With harmonic phonons in HSE06 (as a correction to r2SCAN's), we obtain for O4Pd3Sr (Pm-3n) (element: Sr) a wavenumber of the lowest-lying q = 0 optical phonon at the HSE06 level (negative for an unstable mode) of 153 cm-1, a maximum HSE06 phonon frequency at Γ (no NAC) of 578 cm-1, a HSE06 frequency of the lowest cell-doubling zone-boundary mode (imaginary modes shown as negative) of 78 cm-1, a wavenumber of the largest imaginary mode at the HSE06 level (written as negative, 0 if absent) of 0 cm-1, an upper limit of the phonon spectrum calculated with HSE06 of 592 cm-1 and an average phonon frequency (HSE06) of 326 cm-1.

With harmonic phonons in HSE06 (as a correction to r2SCAN's), we obtain for Ru4SnTa2Zn (P4/mmm) (element: Sn) a wavenumber of the lowest-lying q = 0 optical phonon at the HSE06 level (negative for an unstable mode) of 129 cm-1, a maximum HSE06 phonon frequency at Γ (no NAC) of 249 cm-1, a HSE06 frequency of the lowest cell-doubling zone-boundary mode (imaginary modes shown as negative) of 85 cm-1, a wavenumber of the largest imaginary mode at the HSE06 level (written as negative, 0 if absent) of 0 cm-1, an upper limit of the phonon spectrum calculated with HSE06 of 282 cm-1 and an average phonon frequency (HSE06) of 182 cm-1.